PBE+D3 run on Mg2Zn3CdO6 (space group Cm) finished: mean electron mass = 0.21 m_e
LDA run on Al3InGaP3As2 (space group Pm) finished: hole mass (harmonic mean over directions) = 0.287 m_e
GGA-PBEsol run on SnGeSi (space group P-3m1), P-for-Si substitution, sublattice concentration 1/8 finished: substitution energy = 0.33 eV
B3LYP run on Cd2SiGeAs4 (space group I-4) finished: calculated band gap = 1.08 eV
r²SCAN run on M'-type yttrium tantalate, neutral O vacancy defect (4-fold site), 24-atom host supercell, chemical potentials taken from the elemental phases finished: defect formation energy = 6.38 eV
GGA-PBEsol run on Z-phase NbCrN (100) surface, slab thickness = 7.5 Å (remark: doubtful) finished: mean distance to the nearest neighbour = 1.997 Å, distance between the film's outermost nuclei = 6.212 Å, shortest distance between two atoms = 1.907 Å
GGA-PBE run on CaSnO2 (space group P4mm) finished: volume = 18.7 Å³/atom
GGA-PBEsol run on niobium tetratelluride (NbTe4) (space group P4/mcc) finished: energy of formation = -0.35 eV/atom
revPBE+D3(BJ) run on rocksalt cadmium oxide (001) surface, slab thickness = 11.6 Å (remark: doubtful: it includes the strain energy of another functional's geometry) finished: surface energy = 0.95 J/m2; vs observed: CdO (Fm-3m): mean surface energy = 0.5 J/m² (rough surface enthalpy from heat of dissolution of powder, heat of solution calorimetry)
LDA run on NbWC (11-20) surface (space group P3m1), slab thickness = 7.7 Å finished: work function = 4.12 eV
LDA run on 2H-lead iodide (space group P-3m1), Bi-for-Pb substitution, -0.75% biaxial strain in the (0001) plane, 1/9 doping (remark: doubtful: it includes the strain energy of another functional's geometry) finished: substitution energy = 1.65 eV
r²SCAN run on NiSi2 (space group Fm-3m), As substituting for Si, 1 in 16 finished: lattice constant a = 5.421 Å, mean distance from the doped site to its 4 nearest neighbours = 2.404 Å, change in volume per atom = 1.891 %